Computed values

HSE06 gives Sr2ScRuO6 (space group Fm-3m, cubic) (remark: not the ground state) a magnetization M of 0.30 μ_B/atom.
r²SCAN gives Fe2Co2Cu5Au3 (space group Cm, monoclinic) a magnetization M of 0.83 μ_B/atom.
LDA predicts that Cu2Co2In3Sn (space group Pmm2, orthorhombic) has a magnetization M of 0.25 μ_B/atom.
r²SCAN predicts that alpha-Fe has a magnetization M of 2.64 μ_B/atom. Experiment gives it a saturation moment per atom of 2.2 μB (bulk).
WC gives Fe9Al8In4 (space group P1, triclinic) (biaxial ε∥ = +2.25%, (100) plane) a magnetization M of 0.75 μ_B/atom.
TM gives CaMn2P2 (space group I4/mmm, tetragonal) (biaxial ε∥ = -0.5%, (001) plane) a magnetization M of 0.52 μ_B/atom.
HSE06 predicts that VSnSe4 (space group C2/m) (on the lattice of VPtSe4) has a magnetization M of 0.24 μ_B/atom.
v2-sregTM predicts that MnB4 (space group Immm, orthorhombic) has a magnetization M of 0.12 μ_B/atom.
TM predicts that CuCrTe2 (space group R-3m, rhombohedral) has a magnetization M of 0.75 μ_B/atom.
vdW-DF2 gives Co2CuIn2 (space group I4/mmm, tetragonal) a magnetization M of 0.56 μ_B/atom.
MS0 predicts that CoPt (space group P-3m1, trigonal) (biaxial ε∥ = -0.5%, (0001) plane) has a magnetization M of 1.10 μ_B/atom. When unstrained CoPt (CuAu type, P4/mmm) is measured, the saturation moment per atom is 1 μB (0 K, ordered state).
GGA-PBEsol gives Ti4TaCrB4 (space group P3m1, trigonal) a magnetization M of 0.13 μ_B/atom.